Simulation summary

Q: What does r2SCAN give for Ba2LaMg9 (R-3m)?
A: The real part of the relative permittivity at 633 nm is -7.7 and the imaginary dielectric function ε_2(633 nm) is 11.

Q: What does r2SCAN give for RhIrPt2 (I-4m2)?
A: The real part of the relative permittivity at 633 nm is -30 and the imaginary dielectric function ε_2(633 nm) is 30.

Q: What does r2SCAN+rVV10 give for Ag2PtBr5 (Cmcm)?
A: The real part of the relative permittivity at 633 nm is 4.7 and the imaginary dielectric function ε_2(633 nm) is 1.8.

Q: What does r2SCAN+rVV10 give for Ag2InSnTe4 (I-42m)?
A: The real part of the relative permittivity at 633 nm is 8.0 and the imaginary dielectric function ε_2(633 nm) is 3.5.

Task: estimate the r2SCAN result for Ir2ZnIn2 (C2/c).
Answer: real part of the relative permittivity at 633 nm -1.7 and imaginary dielectric function ε_2(633 nm) 19

Task: estimate the r2SCAN result for SrPt2Ge2 (P4/nmm).
Answer: real part of the relative permittivity at 633 nm -11 and imaginary dielectric function ε_2(633 nm) 13

Q: What does r2SCAN give for Ca2ScPd5Zn2 (P4/mbm)?
A: The real part of the relative permittivity at 633 nm is -5.5 and the imaginary dielectric function ε_2(633 nm) is 10.

Q: What does r2SCAN give for Mg6Ag5In (Immm)?
A: The real part of the relative permittivity at 633 nm is -26 and the imaginary dielectric function ε_2(633 nm) is 24.